The band of the Si-O stretch of OH bonded to Al and Si (one mode per cell) at the reacting site after the step Al-O-H* + HfCl4 → Al-O-HfCl3* + HCl (earlier: AlMe3 monomer binds at O-H and loses Me as CH4, then H2O replaces the grafted group's Me with OH, releasing CH4 (twice)) on α-cristobalite SiO2(101) slab bearing 4.9 single silanols (≡Si-OH) per square nanometer of surface (simulation cell of 1.6 nm²) was studied in r2SCAN+rVV10 (remark: the product may have lower forms), where its mean bond length ⟨r⟩ of the stretching bonds equals 1.677 Å and its bond-projected interatomic force constant in Cartesian coordinates equals 18.3 eV/Å².